Calculated properties

| formula | system | functional | remark | intrinsic Ec from the steepest slope of the path (forward) [MV/cm] | intrinsic coercive field for backward switching, from the steepest slope of the energy path [MV/cm] |
|---|---|---|---|---|---|
| wurtzite AlN with Zn on 8.33% of the cation sites and Hf on 8.33% of the cation sites | (0001) film at -2% biaxial strain, one quasi-random Al40Zn4Hf4N48 cell, uniform polarization reversal through the layered hexagonal structure | r²SCAN+rVV10 | this method missed its lab check; real films switch at far lower fields | 41.1 | 40.8 |